Task: estimate the DFT (PBEsol) result for Bi3InNi2 [P42/mcm].
Answer: volume per atom 22 Å³ per atom

Task: estimate the r2SCAN meta-GGA result for GdNbO4 [C2/c].
Answer: volume per atom 13 Å³ per atom